Calculated properties

Crystal & Symmetry & System & Functional & Remark & Result \\
\hline
hydroxyl-terminated α-Al2O3(0001) at a bridging OH coverage of 15.3 nm⁻² & - & O atom (in C4H10AlO4; bonded to H and O; accepting an H bond from O, donating an H bond to O) of the adsorbed product of the step O-AlMe(OiPr)* + O3 → O-AlMe(OCMe2-OOOH)* (earlier: AlMe2(OiPr) monomer binds at O-H and loses Me as CH4), 0.73 nm⁻² coverage & r2SCAN on r2SCAN+rVV10 geometries & the product may have lower forms; less sure, as electrons probably drifted into a level that the hole pulls down & Bader charge of O (with the core hole, counting its charge) -0.41 e; adsorbate's gain of Bader electrons with the core hole (which overstates the charge transfer) 0.09 \\
one additional O atom incorporated in an amorphous Ti42C17N41 matrix & - & individual cell, highest-lying saddle on the easiest path for long-range transport, local environment: Ti at 1.88, 2.00, 2.01 Å & DFT-r2SCAN & a learned potential made the glass & Bader charge of O -1.16 e; rough partial volume of O 13.1 Å³; largest displacement of a host atom (one of C) 0.95 Å \\
monoclinic hafnium oxide & - & Li–Al defect pair (Li(i)–Al(Hf)), charge 0, atom: O with 1 Li at 2.00 Å, 1 Al at 2.01 Å and 2 Hf at 2.13 to 2.20 Å, 2.0 Å from the defect & DFT-r2SCAN & - & Bader charge of O (ground state) -1.44 e; change in the Bader charge of O (from the perfect crystal) -0.15 e \\
bare hexagonal La2O3(0001) surface & - & surface O atom (bonded to N of the adsorbate; 2.7 Å above the adsorbate-free surface's top heavy atom) beside reacted NF3 (split into NO (with O from the slab, on La and O) and 3 × F (on La)), 0.83 nm⁻² coverage & r2SCAN on r2SCAN+rVV10 geometries & other products may be lower; a little less sure, as it converged slowly & Bader charge of O (with the core hole, counting its charge) -0.39 e \\
orthorhombic Hf0.5Zr0.5O2 between W(001) electrodes with 6.0 more O per nm² & - & O atom (bonded to 2 Zr at 2.13 to 2.23 Å and 2 Hf at 2.16 to 2.23 Å; 2.8 Å from the defect's centre; 4.1 Å into the orthorhombic Hf0.5Zr0.5O2 from the electrode's outer plane that the polarization points towards) at interstitial F (2.5 Å into the orthorhombic Hf0.5Zr0.5O2 from the electrode's outer plane that the polarization points towards) in a stack & DFT-r2SCAN & one small model of the interface; the stack has a lower, rebuilt form; includes a wider rearrangement of the stack & Bader charge of O (ground state) -1.37 e; gain of electrons on the atom with a core hole (in the bands within about 1 eV of the Fermi level) 0.00 \\
low-cristobalite SiO2 (101) facet terminated by single silanols at 4.9/nm² & - & surface O atom (bonded to Si, and to Hf of the adsorbate; 0.3 Å below the adsorbate-free surface's top heavy atom) beside the adsorbed product of the step O-Hf(NEtMe)3* + H2S → O-Hf(NEtMe)2(SH)* + HNEtMe (earlier: Hf(NEtMe)4 binds at O-H and loses NEtMe as HNEtMe), 0.61 nm⁻² coverage & r2SCAN on r2SCAN+rVV10 geometries & the product may have lower forms & Bader charge of O (ground state) -1.48 e; Bader charge of O (with the core hole, counting its charge) -0.84 e \\
bare monoclinic ZrO2(-111) & - & O atom (in C12H10Co2O6; bonded to C, and to Zr of the surface; O-C 1.15 Å, O-surface Zr 2.55 Å) of reacted dicobalt hexacarbonyl tert-butylacetylene (rearranged), coverage 0.75 per nm² & r2SCAN on r2SCAN+rVV10 geometries & other products may be lower & Bader charge of O (ground state) -1.21 e \\
alpha-quartz germanium dioxide & P3121, #152 & Y–Si defect pair (Y(Ge)–Si(Ge)), charge -1, atom: O with 1 Si at 1.58 Å and 1 Y at 2.10 Å, 1.6 Å from the defect & DFT-r2SCAN & - & Bader charge of O (ground state) -1.54 e; change in the Bader charge of O (from the perfect crystal) -0.28 e \\
wurtzite beryllium oxide & - & vacancy–B defect pair (V(O)–B(Be)), charge +1, atom: O with 1 B at 1.53 Å and 3 Be at 1.71 to 1.74 Å, 1.5 Å from the defect & DFT-r2SCAN & - & Bader charge of O (ground state) -1.70 e; change in the Bader charge of O (from the perfect crystal) 0.02 e \\
beta-Ga2O3 (010) (clean surface) & - & surface O atom (bonded to 2 Ga, and to C of the adsorbate; 0.9 Å above the adsorbate-free surface's top heavy atom) beside intact adsorbed HCOOH, 0.73 nm⁻² coverage & r2SCAN on r2SCAN+rVV10 geometries & the surface is metastable, as it has a lower form; at best metastable, as a reacted form is lower; a bond of the surface opens & Bader charge of O (ground state) -1.17 e; Bader charge of O (with the core hole, counting its charge) -0.71 e \\
HZO & Pc, #7 & Sr–Ga defect pair (Sr(Hf)–Ga(Hf)), polar orthorhombic, layer-by-layer Hf/Zr ordering on (001), defect charge -3 & DFT-r2SCAN & - & Bader charge of O (one atom 3.0 Å from the defect's centre) -1.34 e; Bader charge of O (one atom 3.4 Å from the defect's centre) -1.32 e; Bader charge of O (one atom 3.5 Å from the defect's centre) -1.30 e; Bader charge of O (one atom 3.6 Å from the defect's centre) -1.33 e; Bader charge of O (one atom 3.8 Å from the defect's centre) -1.33 e; Bader charge of O (one atom 4.0 Å from the defect's centre) -1.32 e \\
pristine Pt(111) & - & O atom (bonded to C, and to Pt of the surface) of intact adsorbed acetic acid, 0.94 nm⁻² coverage & r2SCAN on r2SCAN+rVV10 geometries & - & Bader charge of O (ground state) -1.13 e; Bader charge of O (with the core hole, counting its charge) -0.71 e; adsorbate's gain of Bader electrons with the core hole (which overstates the charge transfer) 0.51 \\
anatase TiO2(001) hydroxylated to 4.7 terminal OH groups/nm² & - & surface O atom (bonded to H and 2 Ti, and to Ti of the adsorbate; donating an H bond to O; 1.2 Å below the adsorbate-free surface's top heavy atom) beside the adsorbed product of the step O-H* + Ti(OEt)4 → O-Ti(OEt)3* + EtOH, 0.78 nm⁻² coverage & r2SCAN on r2SCAN+rVV10 geometries & the real surface's full reconstruction is left out; the product may have lower forms & Bader charge of O (ground state) -1.31 e; Bader charge of O (with the core hole, counting its charge) -1.03 e \\
W(110)/a-Al2O3/W(110) stack with 6.2 extra O atoms per nm² & - & O atom (bonded to 2 Al at 1.84 to 1.88 Å and 2 W at 2.14 to 2.23 Å; 2.8 Å from the defect's centre; 1.7 Å into the amorphous Al2O3 from the electrode's outer plane) at H on O's site (1.5 Å into the amorphous Al2O3 from the electrode's outer plane) in a stack & DFT-r2SCAN & one small model of the interface; the stack has a lower, rebuilt form; includes a wider rearrangement of the stack; atoms move off their sites & Bader charge of O (ground state) -1.55 e; gain of electrons on the atom with a core hole (in the bands within about 1 eV of the Fermi level) -0.01 \\
bare MgO(100) & - & O atom (in C5HF6O2; bonded to C, and to Mg of the surface; accepting an H bond from O; one of 2 alike) of reacted hexafluoroacetylacetone (enol) (split into C5HF6O2 (on Mg) and H (on O)), coverage 0.71 per nm² & r2SCAN on r2SCAN+rVV10 geometries & other products may be lower & Bader charge of O (ground state) -1.23 e \\
germanium & Fd-3m, #227 & interstitial O at the coherent twin boundary on (111), defect charge of 0 & r2SCAN (VASP) & - & Bader charge of O (on the lowest site in the fault) -1.2 e; shortest O-Ge distance (on the lowest site in the fault) 1.788 Å; Bader charge of O (far from the fault) -1.2 e; shortest O-Ge distance (far from the fault) 1.789 Å; relaxation volume (far from the fault) 13.5 Å³ \\